ordered In0.5Ga0.5Te (P3m1), isolated sheet, 1 layer thick; HSE06+D3 (remark: doubtful); electron affinity (EA) 3.67 eV
WO2Cl2 (Cc), isolated sheet, 1 layer thick; MGGAC; electron affinity (EA) 6.03 eV